With DFT (LDA), we obtain for ScCaBa2Sb2 in P-4m2, #115 (remark: doubtful: it includes the strain energy of another functional's geometry) an energy of mixing from BaCaSb and BaScSb in the P4/nmm structure of 52.22 meV/atom.